Simulation summary

r²SCAN predicts that an In atom (neighbours O at 2.07, 2.09, 2.11, 2.14 and 2.15 Å; nearest metal In at 2.96 Å; 2.2 Å from the defect) at an O vacancy (charge +2; the missing O was bonded to 4 In; nearest metals In at 2.2 Å, In at 2.5 Å, In at 2.5 Å, In at 2.6 Å and In at 3.1 Å) in amorphous In-Ga-Zn oxide (In:Ga:Zn = 4:1:1) (remark: not checked against measurements; a learned potential made the glass; without the cell's charged background, about 0.2 eV higher per unit of positive charge; with the core hole its sign may differ) has an initial-state In 1s binding-energy shift (relative to its element's mean in the defect-free film) of 0.49 eV and an initial-state In 1s binding-energy shift (relative to the same atom without the defect) of 0.66 eV.